First-principles data

Compound; Symmetry; Case; Theory; net magnetic moment μ [μB per atom]
Bi1 Mn2 O6 Sb1; R3; antiferromagnetic order between adjacent (0001) planes; GGA-PBE; 0.20